DFT results

Compound	Space group	System	Functional	Remark	Surface energy per unit area [J/m²]
(001) AgAl4Na2Si2 surface	P4/nmm, no. 129	-	r2SCAN	-	0.28
(210) TaTc surface	Pm-3m, no. 221	-	r2SCAN	-	3.50
(11-20) FeGa2MnRu2 surface	P-3m1, no. 164	-	r2SCAN	-	1.86
(001) CaPb4Se5 surface	I4/m, no. 87	-	r²SCAN+rVV10	-	0.37
(010) Al6O12Te surface	P-1, no. 2	-	r2SCAN	-	1.61
(321) CdSb2 surface	I4122, no. 98	-	r²SCAN+rVV10	may be polar	0.56
(211) Cd2OSc2 surface	Fd-3m, no. 227	-	r²SCAN+rVV10	-	1.22
(115) B2Ta5TiW5 surface	Amm2, no. 38	-	r2SCAN	-	3.34
(100) Ni3O8Zn2 surface	P4332, no. 212	no spin	r²SCAN+U	-	0.99
(001) As4CdRb2Zn4 surface	Cmcm, no. 63	-	r2SCAN	-	0.45
(110) ReSiTi2 surface	Ama2, no. 40	-	PBEsol	-	2.29
(103) CoFe2Pt surface	P4/mmm, no. 123	-	r2SCAN	-	2.25
(102) O20SbV7 surface	P4/n, no. 85	-	r²SCAN+rVV10	-	0.63
YBi	P-6m2	(30-31) surface	r2SCAN	perhaps lowered by a distortion	0.79
(10-10) Be31O32Zn surface	P3m1, no. 156	-	r2SCAN	-	1.44
(111) CScW surface	F-43m, no. 216	-	r2SCAN	-	2.00
(110) In4Se surface	I4/m, no. 87	-	r²SCAN+rVV10	perhaps lowered by a distortion	0.41
Ga4Al2P4S3	Pmn21	(172) surface	r2SCAN	may be polar	0.83
(100) GaSn7 surface	P-43m, no. 215	-	r2SCAN	perhaps lowered by a distortion	0.63
RbPbF3	R3c	(10-14) surface	r²SCAN+rVV10	-	0.26
scrutinyite (O2Pb)	-	(111) slab	r2SCAN	-	0.89
(11-20) GeSe2Sn surface	R3m, no. 160	-	r2SCAN	-	0.32
(001) CsF5Xe surface	Pnma, no. 62	-	r²SCAN+rVV10	-	0.24
(110) AsIZn2 surface	Pna21, no. 33	-	r2SCAN	-	0.30